SiO2(101) (α-cristobalite, single SiOH: 4.9 nm⁻²), Hf atom (in C6H20GeHfN3O3; bonded to 3 N and O, and to O of the surface) of the adsorbed product of the step Ge-O-H* + Hf(NMe2)4 → Ge-O-Hf(NMe2)3* + HNMe2 (earlier: GeCl4 binds at O-H and loses Cl as HCl, then H2O replaces the grafted group's Cl with OH, releasing HCl (three times)), coverage 0.61 per nm² by r2SCAN ΔSCF on r2SCAN+rVV10 geometries (remark: its lab check passed, but had no case like this; its calibration, in a metal, may not carry over; the product may have lower forms; less sure for a transition metal in a compound) -> core-level Hf 4f7/2 binding energy (from the vacuum level of the adsorbate-free surface, calibrated to one measured line) 20.82 eV
amorphous form of InGaZnO4, O atom (bonded to 1 In and 2 Ga; 3.87 Å from the defect) at an O vacancy (charge +2; the missing O was bonded to 3 In and 1 Zn; nearest metals Zn at 1.7 Å, In at 2.2 Å, In at 2.3 Å, Ga at 3.1 Å and Ga at 3.3 Å) by r2SCAN (remark: such values missed their lab check; a learned potential made the glass; includes a lasting rearrangement of the glass) -> quadrupole coupling C_Q of ¹⁷O 3.94 MHz, field-gradient asymmetry η 0.13
a vacancy of O at the 180° domain wall on (100) in polar orthorhombic (Pca21) HfO2, with the tetragonal pattern reversed and the polar layers in register, charge +2, defect at (0.25, 0.25, 0.25) of the non-polar parent's cell, 4-fold O site, one defect per 51 Å² of wall, wall moving with oxygen crossing the cation plane by r2SCAN+rVV10 (remark: not checked against measurements) -> barrier for the same area of wall without the defect 0.097 eV
the reaction Ru(Me-amd)2* + O* → Ru(CH3NC(CH2)NCH3)(Me-amd)* + OH* on Ru(10-11), Me-amd: N,N'-dimethylacetamidinate by rev-vdW-DF2 (remark: this method missed its lab check; a lower path, on which other bonds change too, may exist) -> activation barrier from the separately adsorbed reactants 1.44 eV
clean Si(001)-2×1, reaction P(SiH3)3(g) → P(SiH3)2* + SiH3* (dissociative adsorption; the two halves go to the two atoms of one dimer) at whichever two nearby dimer atoms give the lowest path (bare Si and bare Si), 2.36 nm² cell by r2SCAN+rVV10 -> zero-point correction to the activation barrier (from the adsorbed state) -0.04 eV, zero-point correction to the transition-state energy (relative to the separated reactants) 0.02 eV, zero-point correction to the adsorption energy before reaction 0.05 eV, zero-point correction to the reaction energy (from the separated reactants to the product) 0.04 eV